Computed values

Q: What does r²SCAN give for Cu4TiHf [Cmmm]?
A: The elastic tensor component C11 is 284 GPa, the elastic tensor component C12 is 117 GPa, the elastic tensor component C13 is 39.9 GPa, the elastic tensor component C22 is 222 GPa, the elastic tensor component C23 is 116 GPa and the elastic tensor component C33 is 284 GPa.

Task: estimate the r2SCAN with spin–orbit coupling result for TlScB2O6 [R-3].
Answer: VB spin splitting 0.00 meV, coefficient α of the SOC-induced valence-band spin splitting 0.00 eV Å, spin-splitting energy ΔE (CB) 0.00 meV and conduction-band spin-splitting coefficient α 0.00 eV Å

Task: estimate the r2SCAN+rVV10 result for La4Ba2As3O2 [I4/mmm].
Answer: mean Bader basin volume V_Bader of Ba 30.3 Å3, mean Bader basin volume V_Bader of La 22.7 Å3, mean Bader basin volume V_Bader of As 39.6 Å3 and mean Bader basin volume V_Bader of O 14.3 Å3

Task: estimate the r²SCAN result for NiDyGe [Pnma] (remark: metallic, and in good metals electrons carry most of the heat).
Answer: electron thermal conductivity ke at 300 K (WF law) 17 W/(m·K), bulk/shear modulus ratio 1.80, longitudinal sound velocity 4.63 km/s, sound velocity vT (shear mode) 2.61 km/s, Debye velocity 2.91 km/s, Debye temperature θD 334 K and minimum lattice contribution to the thermal conductivity 0.81 W/(m·K)